Calculated properties

compound  space group  method  remark  mixing energy relative to BaSnO3 and BaZrO3 in the Pm-3m structure [meV/atom]
cubic Ba2ZrSnO6  Fm-3m  RPA@r²SCAN  doubtful: the cell and its end members may not have kept one structure  -28.17